r2SCAN meta-GGA predicts that MgCoGa (space group Pmmm) has a states at the Fermi level per eV per atom of its element (Co 3d) of 0.019, a states at the Fermi level per eV per atom of its element (Ga 4s) of 0.00 and a states at the Fermi level per eV per atom of its element (Ga 4p) of 0.006.